Simulation summary

According to transition-state theory on rev-vdW-DF2//r2SCAN+rVV10, the reaction Si2H6(g) → Si2H5* + H* (dissociative adsorption) at the two atoms of one dimer (bare Si and bare Si) on clean Si(001)-(2×1) surface, εxx = εyy = +3.0% (2.51 nm² supercell) (remark: r2SCAN+rVV10 missed its lab check on barriers) has a lg(k/s⁻¹), adsorbed state → TS, at 800 °C of 11.0 and a lg(k/s⁻¹), adsorbed state → TS, at 1000 °C of 11.2. At the transition-state theory on rev-vdW-DF2//r2SCAN+rVV10 level, the etch step (*O)3Si(OH) + HF(g) + H2O(g) → (*O)2SiF(OH) + *OH + H2O(g) (HF breaking the Si-O back bond, with H2O as the proton's relay) on silanol-terminated alpha-cristobalite SiO2 (101) surface, 4.9 OH nm⁻², all single silanols (1.63 nm² supercell) (remark: r2SCAN+rVV10 missed its lab check on barriers; the products lie above the transition state) shows a log10 of the rate coefficient in s⁻¹ for crossing the activation barrier from the adsorbed state, 25 °C of -7.3, a log10 of the rate coefficient in s⁻¹ for crossing the activation barrier from the adsorbed state, 250 °C of 0.7 and a log10 of the rate coefficient in s⁻¹ for crossing the activation barrier from the adsorbed state, 600 °C of 4.9.